According to rev-vdW-DF2, Ir(CH2CHCH2)(CO)2 on the (100) surface of iridium has a shortest iridium-iridium bond from adsorbate to surface of 2.69 Å, a shortest C–Ir bond length between adsorbate and surface of 1.98 Å, a length of the longest C-C bond within the adsorbed species of 1.49 Å, a longest intra-adsorbate Ir-C bond length of 2.10 Å and a longest intra-adsorbate C-O bond length of 1.18 Å.